First-principles data

formula; symmetry; system; functional; remark; substitution energy [eV]
rhombohedral Al4C5Zr2; R-3m; chlorine at the carbon position (next to 3 Al and 3 Zr), 1 in 20; HSE06; -; -0.2
orthorhombic AuSn3Sr2Zn4; C222; cobalt at the zinc position (site 2 of 3), 1 in 12; PET-OMat-S (machine-learned potential); -; 0.6
AlB2-type B2Nb; -; yttrium at the niobium position, 1 in 8; PBEsol; doubtful; 0.2
Sc4Al3N7; C2/m; Cd substituting for Al (site 1 of 2), 1 in 9; SG4; -; 5.1
monoclinic BaK2S4Th; P2/m; antimony at the sulfur position (next to 2 Ba, 3 K and 1 Th), 1 in 16; r2SCAN+D4; -; 3.9
triclinic C3MoTi2W; P1; niobium at the molybdenum position, 1 in 4; r2SCAN; -; -0.7
cubic Ca3MgSr; Pm-3m; indium at the magnesium position, 1 in 6; PET-OMat-S (machine-learned potential); -; -1.0
rhombohedral AsIn6NP4; R3; silicon at the phosphorus position (site 2 of 2), 1 in 8; LDA; doubtful: it includes the strain energy of another functional's geometry; 1.7
rhombohedral Al8HfSc3; R3m; yttrium at the scandium position (next to 12 Al, 1 Hf and 3 Sc), 1 in 12; r2SCAN; -; 0.0
Te4O9; R-3; Ir substituting for Te (6-fold site), 1 in 16; HSE06; doubtful: it includes the strain energy of another functional's geometry; 2.5
triclinic Ag8Ga4Sr; P-1; indium at the silver position (10-fold site), 1 in 16; MACE-MPA-0 (machine-learned potential); -; 0.2
orthorhombic Cu5Pt3; Cmmm; lithium at the copper position (site 1 of 3), 1 in 20; PET-MAD-S 1.6 (machine-learned potential); -; -0.4